Computed values

otherwise hydrogen-covered germanium (110) surface, reaction Cl* + H* → HCl(g) (recombinative desorption) at two top atoms that face each other across a trough (Ge-Cl and Sn-H), in-plane supercell area 1.36 nm²; HSE06-D3(BJ)//r²SCAN+rVV10 (remark: r2SCAN+rVV10 missed its lab check on barriers; no saddle was found); activation barrier: 2.15 eV
(2×1)-reconstructed Si(100) surface with each dimer atom capped by a single Cl, etch step ClF3(g) → ClF (near the surface, with no covalent bond to it) + F (held as an anion, near the surface but with no covalent bond to it) + F (on the site's own Si), with the surface's Si-Si parted (the first reaction of ClF3 near the Si-Si dimer bond of (*Si)2(*SiCl)SiCl), A_cell = 1.18 nm²; rev-vdW-DF2//r²SCAN+rVV10 (remark: r2SCAN+rVV10 missed its lab check on barriers; a spin crossing wasn't calculated; another bond may react more easily; the path was followed in a higher electronic state); activation barrier relative to the adsorbed reactants: 0.16 eV; energy of the transition state with respect to the infinitely separated reactants: -0.15 eV; Ea,rev: 0.46 eV; overall Ea (max. rise from any state to a later state): 0.16 eV
bare (110) facet of GaP, etch step CH3Cl(g) → CH3 (on 1 P) + Cl (on 1 Ga) (CH3Cl breaking its C-Cl bond), 1.25 nm² slab cell; RPBE//r²SCAN+rVV10 (remark: not checked against measurements); activation barrier relative to the adsorbed state: 0.83 eV; ETS − E_separated reactants: 0.89 eV; reverse reaction barrier: 1.91 eV; effective barrier, defined as the largest rise from any state to a later state: 0.89 eV
β-Si3N4(0001) at surface densities of 6.0 Cl nm⁻² and 6.0 NH nm⁻², etch step (*N)2(*NH)SiCl + HF(g) + HF(g) → (*N)2SiClF + *NH2 + HF(g) (HF breaking the Si-N back bond (to *NH), with a second HF as the proton's relay), A_cell = 1.50 nm²; HSE06-D3(BJ)//r²SCAN+rVV10 with a ωB97M-V cluster correction (remark: r2SCAN+rVV10 missed its lab check on barriers; a higher saddle may lie on the way; the path runs on past a lower adduct); activation barrier relative to the adsorbed reactants: 1.77 eV; energy of the transition state with respect to the infinitely separated reactants: 1.29 eV; reverse activation barrier measured from an intermediate state: 0.97 eV; overall energy barrier (largest increase from any state to a subsequent one, including desorption): 1.92 eV
α-cristobalite SiO2(101) surface with a single-silanol density of 4.9 nm⁻², reaction O-SiHMe(OEt)* + O3 → O-SiMe(OEt)(OOOH)* (oxidant's insertion; following O-H* + SiHMe(OEt)2 → O-SiHMe(OEt)* + EtOH; the grafted Si is bonded to one O of the surface), in-plane supercell area 1.63 nm²; ωB97M-V//r²SCAN+rVV10 (remark: not checked against measurements; one determinant describes ozone poorly); activation barrier relative to the adsorbed state: 0.69 eV; ETS − E(separated reactants): 0.41 eV; Ea,rev: 4.52 eV; energetic span of the reaction path (largest rise from any state to a later one): 0.69 eV
OH/H-terminated Ge(100)-(2×1), one of each per dimer, with all OH groups on the same side of the dimer row, reaction O-H* + AlMe3 → O-AlMe2* + CH4 (first ligand exchange), in-plane supercell area 1.28 nm²; rev-vdW-DF2//r²SCAN+rVV10 (remark: r2SCAN+rVV10 missed its lab check on barriers); activation barrier relative to the adsorbed state: 0.78 eV; ETS − E(separated reactants): -0.55 eV; ΔE‡_rev (adsorbed products): 1.96 eV
clean (110)-oriented InP surface, reaction Mg(C5H5)2(g) → MgC5H5* + C5H5* (dissociative adsorption; MgC5H5 goes to the In atom and C5H5 to the P atom) at two top atoms that face each other across a trough (bare In and bare P), in-plane supercell area 1.47 nm²; r²SCAN+rVV10 (remark: this method missed its lab check on barriers; a lower path may exist); activation barrier relative to an intermediate: 1.28 eV; ETS − E(separated reactants): 0.13 eV; activation energy of the reverse reaction starting from an intermediate: 0.30 eV; energetic span of the reaction path (largest rise from any state to a later one): 1.28 eV
fluorinated α-Al2O3 (0001) surface with an F coverage of 15.3 nm⁻², ligand transfer F* + B(CH3)3 → CH3* + BF(CH3)2, which hands CH3 to a top Al atom (originally bonded to 3 O and 3 F), 1.37 nm² slab cell; r²SCAN+rVV10 (remark: this method missed its lab check on barriers; a surface atom is also pulled from its site); activation barrier relative to the adsorbed state: 2.88 eV; ETS − E_separated reactants: 2.57 eV; barrier for the reverse step, starting from the adsorbed products: 0.51 eV
hydroxylated bixbyite In2O3(111) with 3.4 bridging OH/nm², reaction O-ZnMe* + H2O → O-Zn(OH)* + CH4 (co-reactant's ligand exchange; following O-H* + ZnMe2 → O-ZnMe* + CH4; the grafted Zn is bonded to one O and one OH of the surface), in-plane supercell area 1.78 nm²; r²SCAN+rVV10 (remark: this method missed its lab check on barriers); activation barrier relative to the adsorbed state: 1.34 eV; ETS − E(separated reactants): 0.21 eV; ΔE‡_rev (adsorbed products): 1.02 eV
amorphous-state HfF4, ligand transfer F* + B(CH3)3 → CH3* + BF(CH3)2, which hands CH3 to a top Hf atom (originally bonded to 6 F), 1.39 nm² slab cell; r²SCAN+rVV10 (remark: this method missed its lab check on barriers; a lower path may exist; one site of one small amorphous model); activation barrier relative to the adsorbed state: 0.56 eV; ETS − E_separated reactants: 0.12 eV; barrier for the reverse step, starting from the adsorbed products: 0.11 eV; overall barrier including desorption (largest rise from any state to a later one): 1.20 eV
amorphous Si2N2O with 1.7 × 10¹⁴ NH2/cm², 3.4 × 10¹⁴ OH/cm² and 3.4 × 10¹⁴ NH/cm², etch step (*N)(*O)2Si(NH2) + HF(g) → (*N)(*O)SiF(NH2) + *OH (HF breaking the Si-O back bond), cleavage of the 1.63 Å bond of the Si initially coordinated by O at 1.63 and 1.64 Å and N at 1.71 and 1.72 Å, cell area 1.18 nm²; RPBE//r²SCAN+rVV10 (remark: r2SCAN+rVV10 missed its lab check on barriers; its edge-sharing tetrahedra may be unusually reactive; one patch of a glass that a learned potential made; one site of one small amorphous model; the surface is metastable, as it has a lower form); activation barrier relative to the adsorbed reactants: 1.24 eV; energy of the transition state with respect to the infinitely separated reactants: 0.63 eV; Ea,rev: 0.49 eV
H-covered 3C-SiC(001)-2×1, reaction CH4(g) + H* → CH3* + H2(g) (exchange with a surface group; the two bonds swap partners) at a surface Si atom, 1.52 nm² cell; r²SCAN+rVV10 (remark: not checked against measurements); activation barrier relative to the adsorbed state: 3.27 eV; ETS − E(separated reactants): 3.16 eV; ΔE‡_rev (adsorbed products): 2.86 eV; overall energy barrier including desorption (largest rise from any state to a later one): 3.27 eV
diamond(100)-(2×1) with each dimer atom capped by one H, etch step (*C)2(*CH)CH + H2O(g) → (*C)2CH(OH) + *CH2 (H2O breaking the C-C dimer bond), A_cell = 1.01 nm²; rev-vdW-DF2//r²SCAN+rVV10 (remark: r2SCAN+rVV10 missed its lab check on barriers; the saddle may be that of another motion); activation barrier relative to the adsorbed reactants: 3.32 eV; energy of the transition state with respect to the infinitely separated reactants: 3.20 eV; Ea,rev: 1.51 eV; overall Ea (max. rise from any state to a later state): 3.32 eV
bare TiO2 anatase (101), reaction Ti(NMe2)3* → Ti(NMe2)2* + NMe2* (further dissociation; following Ti(NMe2)4 → Ti(NMe2)3* + NMe2*; the grafted Ti is bonded to three O of the surface), A_cell = 1.16 nm²; rev-vdW-DF2//r²SCAN+rVV10 (remark: not checked against measurements); activation energy: 1.39 eV; Ea,rev: 0.33 eV
bare (10-10) face of hexagonal wurtzite ZnO, etch step (*Br)2(*O)2(*OH)Zn → the surface without it + ZnBr2(g) (ZnBr2 leaving; once the site has reacted with 2 HBr), 1.34 nm² slab cell; rev-vdW-DF2//r²SCAN+rVV10 (remark: not checked against measurements; it's only for a move to another site; the saddle may be that of another motion); activation barrier: 1.40 eV; barrier for the reverse step, starting from the adsorbed products: 1.27 eV; overall barrier including desorption (largest rise from any state to a later one): 2.58 eV
β-ZrF4(100) with one added ZrF4 unit, ligand transfer F* + AlCl(CH3)2 → CH3* + AlFCl(CH3), which hands CH3 to the added Zr atom (originally bonded to 6 F), 1.54 nm² cell; rev-vdW-DF2//r²SCAN+rVV10 (remark: r2SCAN+rVV10 missed its lab check on barriers; a higher saddle may lie on the way; a lower path may exist; a surface atom is also pulled from its site); activation barrier relative to the adsorbed state: 1.07 eV; ETS − E_separated reactants: -0.28 eV; barrier for the reverse step, starting from the adsorbed products: 0.87 eV
hydroxylated β-Ga2O3(010) slab with a terminal OH density of 5.8 nm⁻² and a bridging OH density of 5.8 nm⁻², etch step *Ga + *OH + HI(g) → *Ga-I + H2O(g) (HI turning OH into H2O), A_cell = 1.37 nm²; RPBE//r²SCAN+rVV10 (remark: not checked against measurements; a barrierless path may exist; a higher saddle may lie on the way; the saddle covers only a later part of the step); ΔE‡ relative to the initial state of the path: 0.08 eV; energy of the transition state with respect to the infinitely separated reactants: -0.39 eV
clean GaAs(111)A-(2×2) surface, reaction Al(CH3)3(g) → Al(CH3)2* + CH3* (dissociative adsorption; Al(CH3)2 goes to the As atom and CH3 to the Ga atom) at two bonded surface atoms (bare Ga and bare As), in-plane supercell area 1.66 nm²; r²SCAN+rVV10 (remark: this method missed its lab check on barriers); activation barrier relative to the adsorbed state: 0.14 eV; ETS − E(separated reactants): -0.75 eV; Ea,rev: 0.58 eV; energetic span of the reaction path (largest rise from any state to a later one): 0.14 eV
fluorinated rutile SnO2(110) (4.7 nm⁻² terminal F, 4.7 nm⁻² bridging F), etch step *SnF2 + HCl(g) → *SnF2-Cl + H (on 1 O) (HCl splitting its H-Cl bond), Sn site with starting neighbours O 2.02, O 2.02, O 2.03, O 2.03, F 2.08, F 2.08 Å, cell area 1.29 nm²; r²SCAN+rVV10 (remark: not checked against measurements; may be too low, as electrons may enter the slab's coarsely sampled conduction band; sensitive to the slab's thickness); activation barrier relative to the adsorbed reactants: 1.32 eV; overall Ea (max. rise from any state to a later state): 1.32 eV
m-HfO2(-111) carrying 2.3 terminal OH/nm², 2.3 bridging OH/nm² and 2.3 H2O/nm², reaction O-H* + Ti(OiPr)4 → O-Ti(OiPr)3* + iPrOH (first ligand exchange), in-plane supercell area 1.31 nm²; ωB97M-V//r²SCAN+rVV10 (remark: r2SCAN+rVV10 missed its lab check on barriers; a higher saddle may lie on the way); activation barrier relative to the adsorbed state: 0.76 eV; ETS − E(separated reactants): -1.67 eV; ΔE‡_rev (adsorbed products): 0.36 eV
otherwise clean GaAs(110) surface, reaction H* + H* → H2(g) (recombinative desorption) at two bonded surface atoms (In-H and As-H), in-plane supercell area 1.35 nm²; r²SCAN+rVV10 (remark: this method missed its lab check on barriers; a higher saddle may lie on the way); activation barrier: 1.44 eV; ΔE‡_rev (adsorbed products): 1.54 eV
2×2-reconstructed InN(0001) with N adatoms and H termination outside the reaction site, reaction Cl* + H* → HCl(g) (recombinative desorption) at an adatom and the nearest rest atom (N-H and In-Cl), in-plane supercell area 1.30 nm²; HSE06-D3(BJ)//r²SCAN+rVV10 (remark: r2SCAN+rVV10 missed its lab check on barriers; a structure isn't fully relaxed; no saddle was found); activation barrier: 4.48 eV
bare monoclinic ZrO2(-111), reaction GaMe3 → GaMe2* + Me* (dissociative adsorption), 1.33 nm² cell; RPBE//r²SCAN+rVV10 (remark: r2SCAN+rVV10 missed its lab check on barriers; the saddle may be that of another motion); energy barrier relative to the adsorbed reactants: 0.09 eV; barrier height measured from the separated reactants: 0.28 eV; Ea,rev: 0.00 eV; overall reaction barrier, taken as the largest uphill energy difference from any earlier to any later state: 0.29 eV
OH- and H-covered (10-10) face of AlN (one OH on each topmost aluminum, one H on each topmost nitrogen), etch step *Al + *NH2 + HCl(g) → *Al-Cl + NH3(g) (HCl turning NH2 into NH3; once the site has reacted with 1 HCl), A_cell = 0.93 nm²; r²SCAN+rVV10 (remark: not checked against measurements; a barrierless path may exist; includes the relief of any strain from the step before; the path doesn't form the gaseous product; the surface is metastable, as it has a lower form); activation barrier relative to the adsorbed reactants: 3.01 eV; energy of the transition state with respect to the infinitely separated reactants: 2.52 eV